InGaZnO4 with an amorphous structure, O atom (bonded to 3 In and 1 Zn; 3.75 Å from the defect) at interstitial H (charge +1; as a hydroxyl; nearest metals In at 2.5 Å, In at 2.7 Å, In at 2.7 Å, Ga at 2.7 Å and Ga at 2.8 Å) | DFT-r2SCAN (remark: such values missed their lab check; a learned potential made the glass) | ¹⁷O QCC (C_Q) -2.07 MHz | electric field gradient asymmetry parameter 0.58